Computed values

[LDA] Fe6PtPd5 (P4/mmm), -2.4% uniaxial strain along [100]: net magnetic moment = 1.59 μB/atom
[PBEsol] FeCo (R-3m): net magnetic moment = 1.98 μB/atom; vs expt.: FeCo (Pm-3m): saturation moment per atom = 2.5 μB (0 K)
[r2SCAN] Ge2VSbTe5 (P3m1): net magnetic moment = 0.24 μB/atom
[AM05] FePtP (P-62m): net magnetic moment = 0.79 μB/atom
[r2SCAN] fcc Fe (Fm-3m) (remark: not the ground state): net magnetic moment = 2.81 μB/atom; vs expt.: Fe (fcc, Fm-3m): saturation moment per atom = 2.5 μB (film, metastable fcc, epitaxial, high-spin, lattice constant 3.65 A)
[r2SCAN] CrRu3Si4 (R3): net magnetic moment = 0.25 μB/atom
[PBE+U] Cr6Sr2BaO12 (P-6): net magnetic moment = 0.86 μB/atom
[LDA] Co5Fe2 (I4/mmm), under biaxial strain of -1% in the (001) plane (remark: doubtful): net magnetic moment = 0.28 μB/atom
[PBEsol] PbFe2CaO6 (P4/mmm): net magnetic moment = 0.72 μB/atom
[PBE+SOC] MnCdTe2 (I-42d) (remark: not the ground state): net magnetic moment = 1.25 μB/atom
[PBEsol] CoFeMn2 (P4mm), under biaxial strain of +1.5% in the (110) plane: net magnetic moment = 1.69 μB/atom
[r2SCAN] MnHgBa3O6 (R-3c): net magnetic moment = 0.00 μB/atom